Sr-Pd-Pt-Ga compound Sr2PdPt4Ga3 (P-4m2, tetragonal) by r2SCAN meta-GGA -> dNN(Pt–Ga) 2.46 angstrom, dNN(Pd–Pt) 2.66 angstrom, dNN(Sr–Pt) 3.16 angstrom
Ba3In2Si3 (barium indium silicide) (Cmcm, orthorhombic) by r2SCAN meta-GGA -> free-carrier plasma frequency 1.37 eV, rms band velocity at the Fermi level 3.21 ×10⁵ m/s, bulk resistivity × electron mean free path 90.2 ×10⁻¹⁶ Ω m², smallest intraband plasma frequency 1.15 eV, highest plasma frequency ωp in any direction 1.63 eV, figure of merit ρλ along the optimal transport axis 64.1 ×10⁻¹⁶ Ω m²
RbFeTiS3 (Cmcm) by r2SCAN meta-GGA -> energy above the ground-state hull 1 meV per atom, cohesive energy 4.47 eV atom⁻¹, density 3.66 g/cm³
Sc-Mg-In compound Sc6MgIn (P4/mmm, tetragonal) by r2SCAN meta-GGA -> d ln M/d ln V 0.47, inverse volume compressibility 58.2 GPa
HgCdTe2 (Pbcn) by r2SCAN+rVV10 -> electron effective mass parallel to the layers 0.20 mₑ, me* (DOS) 0.45 mₑ, effective density of states for electrons at T = 300 K 7.5e+18 cm⁻³, E_CB2 − E_CB1 0.00 eV, hole eff. mass 0.90 mₑ, hole effective mass parallel to the layers 0.99 mₑ
potassium hexabromohafnate (K2HfBr6) (P21/c, monoclinic) by r2SCAN+rVV10 -> mean atomic volume 32 Å³/atom
Nb-Mn-Ga compound Nb6MnGa (Pm-3, cubic) by r2SCAN meta-GGA -> CIELAB lightness 83, a* (CIELAB colour) 0.00, CIELAB b* 3, chroma in the CIE L*a*b* colour space 3
Cr2NiO24P6Ti3 (P1, triclinic) by r2SCAN+U -> Ni magnetic moment 1.73 Bohr magnetons